Computed values

Q: What does r2SCAN give for InPd5Mn2 (Pbam)?
A: The largest atomic magnetic moment is 4.20 Bohr magnetons, the μ_0M_s is 0.88 T, the unsigned degree of spin polarisation at EF is 53 % and the energy change from FM to the most stable non-FM ordering is 18 meV per magnetic atom.